Simulation summary

Compound	Symmetry	Method	Result
Ag₂AsS₂	Pc, No. 7	r2SCAN	mean Bader charge (Ag) 0.41 e; mean Bader charge (As) 0.54 e; mean Bader charge (S) -0.68 e
Sc₆PTe₃S₂	C2/m, No. 12	r2SCAN	mean Bader charge (Sc) 1.58 e; mean Bader charge (P) -2.16 e; mean Bader charge (Te) -1.31 e; mean Bader charge (S) -1.70 e
Zr₄Ru₇As₆	Im3̄m, No. 229	r2SCAN	mean Bader charge (Zr) 1.75 e; mean Bader charge (Ru) -0.46 e; mean Bader charge (As) -0.63 e
Ta3Fe	Pm-3n	r2SCAN	mean Bader charge (Ta) 0.29 e; mean Bader charge (Fe) -0.88 e
NiRuAs₄	P2/m, No. 10	r2SCAN	mean Bader charge (Ni) 0.13 e; mean Bader charge (Ru) 0.04 e; mean Bader charge (As) -0.04 e
Zr5Pt3	P63/mcm	r2SCAN	mean Bader charge (Zr) 1.41 e; mean Bader charge (Pt) -2.36 e
Rh3PtIn4	I4/mmm	r2SCAN	mean Bader charge (Rh) -0.66 e; mean Bader charge (Pt) -1.00 e; mean Bader charge (In) 0.75 e
Cs2YUSe4	P2/m	r2SCAN+rVV10	mean Bader charge (Cs) 0.77 e; mean Bader charge (Y) 1.96 e; mean Bader charge (U) 1.85 e; mean Bader charge (Se) -1.34 e
Hf₂PdGe₂	C2/m, No. 12	r2SCAN	mean Bader charge (Hf) 1.47 e; mean Bader charge (Pd) -0.95 e; mean Bader charge (Ge) -1.00 e
Sr2CaWN4	Pmn21	r2SCAN	mean Bader charge (Sr) 1.48 e; mean Bader charge (Ca) 1.49 e; mean Bader charge (W) 2.38 e; mean Bader charge (N) -1.71 e
Ca₂Ir₄ZnP₃	P4̄m2, No. 115	r2SCAN	mean Bader charge (Ca) 1.41 e; mean Bader charge (Ir) -0.68 e; mean Bader charge (Zn) 0.45 e; mean Bader charge (P) -0.18 e
C₁₆H₂₁NO₂	P2₁, No. 4	r2SCAN+rVV10	mean Bader charge (C) 0.18 e; mean Bader charge (H) 0.03 e; mean Bader charge (O) -1.19 e; mean Bader charge (N) -1.06 e
Ca3Mg2Zn7	R-3m	r2SCAN	mean Bader charge (Ca) 1.31 e; mean Bader charge (Mg) 1.36 e; mean Bader charge (Zn) -0.95 e
Sr₂PtAg	P2₁/m, No. 11	r2SCAN	mean Bader charge (Sr) 1.33 e; mean Bader charge (Pt) -1.72 e; mean Bader charge (Ag) -0.94 e
K3Mn2I8	R-3m	r2SCAN+U+rVV10	mean Bader charge (K) 0.87 e; mean Bader charge (Mn) 1.16 e; mean Bader charge (I) -0.62 e
Mg3Zr3N	Fd-3m	r2SCAN	mean Bader charge (Mg) 1.06 e; mean Bader charge (Zr) -0.05 e; mean Bader charge (N) -1.98 e
Yb₃Co₂H₁₂	P3̄m1, No. 164	r2SCAN	mean Bader charge (Yb) 1.60 e; mean Bader charge (Co) 0.30 e; mean Bader charge (H) -0.45 e
Rb₂BaGeBr₆	P2₁/c, No. 14	r2SCAN+rVV10	mean Bader charge (Rb) 0.85 e; mean Bader charge (Ba) 1.54 e; mean Bader charge (Ge) 1.05 e; mean Bader charge (Br) -0.72 e
SrNiSn₂	Pnma, No. 62	r2SCAN	mean Bader charge (Sr) 1.37 e; mean Bader charge (Ni) -0.59 e; mean Bader charge (Sn) -0.39 e
Sc₃Zr₈	C2/m, No. 12	r2SCAN	mean Bader charge (Sc) 1.15 e; mean Bader charge (Zr) -0.43 e
La₃Ag₄In₇	C2/m, No. 12	r2SCAN	mean Bader charge (La) 1.47 e; mean Bader charge (Ag) -0.75 e; mean Bader charge (In) -0.20 e
Sc₁₂Pd₆Bi	Im3̄, No. 204	r2SCAN	mean Bader charge (Sc) 1.23 e; mean Bader charge (Pd) -2.10 e; mean Bader charge (Bi) -2.17 e
SrPtIn₅	P4/mmm, No. 123	r2SCAN	mean Bader charge (Sr) 1.24 e; mean Bader charge (Pt) -1.33 e; mean Bader charge (In) 0.02 e
NaCuPaSe₄	P2₁/m, No. 11	r2SCAN	mean Bader charge (Na) 0.88 e; mean Bader charge (Cu) 0.37 e; mean Bader charge (Pa) 2.13 e; mean Bader charge (Se) -0.85 e
CrReO₄	C2/m, No. 12	r2SCAN+U	mean Bader charge (Cr) 1.92 e; mean Bader charge (Re) 2.51 e; mean Bader charge (O) -1.11 e
Zr₅Fe₄Pd	P4/mmm, No. 123	r2SCAN	mean Bader charge (Zr) 1.27 e; mean Bader charge (Fe) -1.23 e; mean Bader charge (Pd) -1.41 e
Nd12Re5C15	P-62m	r2SCAN	mean Bader charge (Nd) 1.65 e; mean Bader charge (Re) 0.31 e; mean Bader charge (C) -1.43 e
barium diselenide	C2/m, No. 12	r2SCAN+rVV10	mean Bader charge (Ba) 1.46 e; mean Bader charge (Se) -0.73 e
MgMnVS4	Imm2	r2SCAN	mean Bader charge (Mg) 1.67 e; mean Bader charge (Mn) 1.37 e; mean Bader charge (V) 1.55 e; mean Bader charge (S) -1.15 e
La2IrSi3	P6/mmm	r2SCAN	mean Bader charge (La) 1.55 e; mean Bader charge (Ir) -1.78 e; mean Bader charge (Si) -0.44 e
In₂HfI₆	R3̄, No. 148	r2SCAN+rVV10	mean Bader charge (In) 0.68 e; mean Bader charge (Hf) 2.06 e; mean Bader charge (I) -0.57 e
V₂Co₃Ga	Cmmm, No. 65	r2SCAN	mean Bader charge (V) 0.99 e; mean Bader charge (Co) -0.69 e; mean Bader charge (Ga) 0.08 e